Calculated properties

r2SCAN predicts that the twin boundary on (40-43) in WC-type TaN (remark: not checked against measurements; a lower structure may exist; the cut leaves faces that lie above the crystal's plain ones) has a work of separation of 4.02 J/m². RPBE predicts that the Pd3Si-terminated Fe2P-type Pd2Si(0001) / 7.4 F atoms per nm² / Pd3Si2-terminated Fe2P-type Pd2Si(0001) junction (bottom to top, close-packed rows parallel, leads twinned) (remark: the same calculation in r2SCAN missed its lab check; an idealized interface; the parted faces rebuild; a lower structure may exist) has a work of separation (at the weakest cut) of 0.78 J/m². HSE06 predicts that the Σ = 17 [001](530) symmetrical tilt boundary in diamond cubic germanium (remark: not checked against measurements) has a work of separation of 1.85 J/m².